Compound  Space group  Case  Functional  Result
CrPd₃Au₂  P2/m, No. 10  Pt_Pd (next to 6 Au, 2 Cr and 4 Pd), on 1 of 12 sublattice sites  PBEsol  lattice constant a 3.959 Å; lattice constant b 3.865 Å; lattice constant c 6.267 Å; mean distance from the doped site to its 12 nearest neighbours 2.792 Å; change in volume per atom 0.075 %
MgHfFe₄  F4̄3m, No. 216  Mn_Fe, on 1 of 16 sublattice sites  PBEsol  lattice constant a 6.785 Å; mean distance from the doped site to its 6 nearest neighbours 2.381 Å; change in volume per atom -0.104 %
NiAg₂Cu₅  Pmmm, No. 47  Li_Cu (next to 2 Ag and 10 Cu), on 1 of 20 sublattice sites  r²SCAN  lattice constant a 2.690 Å; lattice constant b 5.304 Å; lattice constant c 7.236 Å; mean distance from the doped site to its 12 nearest neighbours 2.695 Å; change in volume per atom 0.591 %
Ta3Ir4Al  P4/mmm  -  r²SCAN  lattice constant a 2.887 Å; lattice constant c 14.67 Å; density 18.18 g/cm³; mean distance to the nearest neighbour 2.714 Å; mean distance from Ir to its 13 nearest neighbours 2.847 Å